[r2SCAN+rVV10] Si_S defect in a free-standing 1T-HfS2 monolayer (remark: not checked against measurements): formation energy when neutral (from diamond-structure Si and α-S) = 5.32 eV
[RPBE] adsorbed NH3 on clean CoSi2(111) with a Si–Co–Si triple layer as the outermost layer, molecular adsorbate, areal density 0.91 nm⁻²: shortest bond from adsorbate N to surface Si = 2.02 Å
[BEEF-vdW on rescaled rev-vdW-DF2 geometries] subsurface interstitial P under the Si-terminated C54-TiSi2(111) surface, axes a < b < c, 1.5 P atoms/nm², most stable site 2.15 to 4.3 Å deep (remark: the same calculation in rev-vdW-DF2 missed its lab check on pure metals; the clean surface is partly reconstructed; metastable, as a structure with a displaced host atom lies over 1 eV lower): absorption energy (P taken from gaseous PH3 minus 3/2 H2, negative if exothermic) = 2.62 eV, energy relative to P on the surface = 3.40 eV
[HSE06+rVV10 on r2SCAN+rVV10 geometries] single Ru adatom on a free-standing pristine 1H-WS2 monolayer (remark: the same calculation in r2SCAN+rVV10 missed its lab check): binding energy (at its deepest site, against the free atom, positive if bound) = 2.23 eV, energy relative to the free atom (at the transition state for passing through) = 1.78 eV
[HSE06-D3(BJ)//r2SCAN+rVV10 with a ωB97M-V cluster correction] α-cristobalite SiO2(101) with 4.9 Si-H per nm², etch step (*O)3SiH + HF(g) + HF(g) → (*O)3SiF + HF(g) + H2(g) (HF replacing H, with a second HF as the proton's relay), lateral cell size: 1.63 nm² (remark: not checked against measurements): co-adsorption energy of both molecules before reaction (negative if bound) = -0.62 eV, reaction energy (from the separated reactants to the separated products) = -1.41 eV, reaction energy (from the separated reactants to the adsorbed products, before desorption) = -1.72 eV, desorption energy of both gaseous products = 0.31 eV
[r2SCAN+rVV10] polar orthorhombic (Pca21) ZrO2 with Al on 6.25% of the cation sites and Ta on 6.25% of the cation sites, stress-free, one quasi-random Zr28Al2Ta2O64 cell: mean static permittivity (at fixed strain) = 26.0, static permittivity along the long axis a (at fixed strain) = 20.7, static permittivity along b (at fixed strain) = 27.8, static permittivity along the polar axis c (at fixed strain) = 29.4
[ωB97M-V//ωB97X-D3(BJ)] gas-phase dissociative electron attachment e⁻ + SiCpH → SiH + Cp⁻ (remark: not checked against measurements): thermochemical threshold energy at 0 K = 1.35 eV
[DD-PBE0 on HSE06 geometries] zinc blende SiGe, vacancy on the silicon sublattice (VSi), an ordered alloy, charge -3, spin 1/2, about C2v symmetry, nucleus: Si with 4 Ge at 2.41 to 2.47 Å, 2.47 Å from the atom with the most spin, mean of 2 alike: net spin on the atom (in its Voronoi cell) = 0.064 electrons